bare Si(111), with adatoms and rest atoms (2×2), surface Si atom (bonded to 4 Si, and to O of the adsorbate; 0.2 Å above the adsorbate-free surface's top heavy atom) beside intact adsorbed acetylacetone (enol), coverage 0.65 per nm²
functional: HSE06 ΔSCF on r2SCAN+rVV10 geometries
remark: the real surface's full reconstruction is left out; at best metastable, as a reacted form is lower
core-level Si 2p3/2 binding energy (from the vacuum level of the adsorbate-free surface, calibrated to one measured line): 105.11 eV
core-level Si 2p3/2 binding-energy shift (relative to the substrate's own line): 1.01 eV